Computed values

According to r²SCAN-D4//PBE0-D3(BJ), the gas-phase reaction Ga(NMe2)2(OiPr) → Ga(NMe2)2 + OiPr (remark: not checked against measurements) has a bond-breaking enthalpy at 298 K of 351.9 kJ/mol.
At the r²SCAN-D4//PBE0-D3(BJ) level, the gas-phase reaction SeMe(NHtBu) → SeMe + NHtBu (remark: not checked against measurements) shows a bond-breaking enthalpy at 298 K of 207.9 kJ/mol.
At the r²SCAN-D4//PBE0-D3(BJ) level, the gas-phase reaction WO(OMe)4 → WO(OMe)3 + OMe (remark: not checked against measurements) shows a bond-breaking enthalpy at 298 K of 367.3 kJ/mol.
According to ωB97M-V//PBE0-D3(BJ), the gas-phase reaction AuCl(OH2) → AuCl + H2O (remark: this method missed its lab check) has a bond-breaking enthalpy at 298 K of 107.4 kJ/mol, a Gibbs energy change on reaction at 298 K and 1 bar of 69 kJ/mol, a Gibbs energy change on reaction at 500 K and 1 bar of 42 kJ/mol and a Gibbs energy change on reaction at 700 K and 1 bar of 17 kJ/mol.
At the PBE0-D3(BJ) level, the gas-phase reaction BH2(NiPr2) → BH2 + NiPr2 (remark: not checked against measurements) shows a bond-breaking enthalpy at 298 K of 533.3 kJ/mol and a ΔrS(298 K, 1 bar) of 185 J/(mol K).
According to ωB97M(2)//PBE0-D3(BJ), the gas-phase reaction MgCpI → MgCp + I (remark: not checked against measurements) has a bond-breaking enthalpy at 298 K of 335.8 kJ/mol.
According to CCSD(T)//PBE0-D3(BJ), the gas-phase reaction ScCl2(NMe2) → ScCl2 + NMe2 (remark: not checked against measurements) has a bond-breaking enthalpy at 298 K of 388.8 kJ/mol.
At the ωB97M(2)//PBE0-D3(BJ) level, the gas-phase reaction In(SiMe3)Cl2 → InCl2 + SiMe3 (remark: not checked against measurements) shows a bond-breaking enthalpy at 298 K of 279.7 kJ/mol.
According to ωB97M-V//PBE0-D3(BJ) in PySCF, the gas-phase reaction HfF4(PMe3) → HfF4 + PMe3 (remark: not checked against measurements) has a bond-breaking enthalpy at 298 K of 86.3 kJ/mol.
According to ωB97M-V//PBE0-D3(BJ), the gas-phase reaction Sc(tfac)3 → Sc(tfac)2 + tfac (tfac: trifluoroacetylacetonato) (remark: not checked against measurements; the functionals disagree widely) has a bond-breaking enthalpy at 298 K of 486.4 kJ/mol, a Gibbs energy change on reaction at 298 K and 1 bar of 426 kJ/mol, a Gibbs energy change on reaction at 500 K and 1 bar of 380 kJ/mol and a Gibbs energy change on reaction at 700 K and 1 bar of 334 kJ/mol.
At the ωB97M(2)//PBE0-D3(BJ) level, the gas-phase reaction FeCpCl(CO)2 → FeCl(CO)2 + Cp (remark: not checked against measurements; far from the other functionals; a ground state's spin is unsure) shows a bond-breaking enthalpy at 298 K of 460.7 kJ/mol.
At the ωB97M-V//PBE0-D3(BJ) level, the gas-phase reaction SiMe2(NH2)2 → SiMe(NH2)2 + Me shows a bond-breaking enthalpy at 298 K of 396.8 kJ/mol, a Gibbs energy change on reaction at 298 K and 1 bar of 345 kJ/mol, a Gibbs energy change on reaction at 500 K and 1 bar of 309 kJ/mol and a Gibbs energy change on reaction at 700 K and 1 bar of 275 kJ/mol.
At the CCSD(T)//PBE0-D3(BJ) level, the gas-phase reaction ZnMe2(PMe3) → ZnMe2 + PMe3 (remark: not checked against measurements) shows a bond-breaking enthalpy at 298 K of 27.3 kJ/mol.
At the ωB97M(2)//PBE0-D3(BJ) level, the gas-phase reaction Ti(OH)3 → Ti(OH)2 + OH (remark: not checked against measurements) shows a bond-breaking enthalpy at 298 K of 494.8 kJ/mol.
At the CCSD(T)//PBE0-D3(BJ) level, the gas-phase reaction GaF3(NHMe2) → GaF3 + HNMe2 shows a bond-breaking enthalpy at 298 K of 183.3 kJ/mol.
According to ωB97M(2)//PBE0-D3(BJ), the gas-phase reaction SiF2(OH)2 → SiF2(OH) + OH (remark: not checked against measurements) has a bond-breaking enthalpy at 298 K of 577.5 kJ/mol.
At the CCSD(T)//PBE0-D3(BJ) level, the gas-phase reaction Co(acac)(C2H4)2 → Co(acac)(C2H4) + C2H4 (acac: acetylacetonato) (remark: a ground state's spin is unsure) shows a bond-breaking enthalpy at 298 K of 60.5 kJ/mol.
According to PBE0-D3(BJ), the gas-phase reaction Ag(C5Me5) → Ag + C5Me5 (remark: not checked against measurements) has a bond-breaking enthalpy at 298 K of 101.8 kJ/mol and a ΔrS(298 K, 1 bar) of 142 J/(mol K).
According to ωB97M(2)//PBE0-D3(BJ), the gas-phase reaction MgCp(OiPr) → MgCp + OiPr (remark: not checked against measurements) has a bond-breaking enthalpy at 298 K of 391.8 kJ/mol.
According to r²SCAN-D4//PBE0-D3(BJ), the gas-phase reaction TaCl2(NMe2)3 → TaCl(NMe2)3 + Cl has a bond-breaking enthalpy at 298 K of 415.2 kJ/mol.
At the r²SCAN-D4//PBE0-D3(BJ) level, the gas-phase reaction SiF3Cl → SiF3 + Cl shows a bond-breaking enthalpy at 298 K of 480.1 kJ/mol.
According to r²SCAN-D4//PBE0-D3(BJ), the gas-phase reaction Ir(allyl)(C2H4)2 → Ir(allyl)(C2H4) + C2H4 (remark: not checked against measurements) has a bond-breaking enthalpy at 298 K of 160.4 kJ/mol.
At the PBE0-D3(BJ) level, the gas-phase reaction SiCl3(NHMe) → SiCl3 + NHMe (remark: not checked against measurements) shows a bond-breaking enthalpy at 298 K of 411.6 kJ/mol and a ΔrS(298 K, 1 bar) of 170 J/(mol K).
According to ωB97M(2)//PBE0-D3(BJ), the gas-phase reaction CoCp(C2H4)(CO) → CoCp(C2H4) + CO (remark: this method missed its lab check; far from the other functionals) has a bond-breaking enthalpy at 298 K of 291.9 kJ/mol.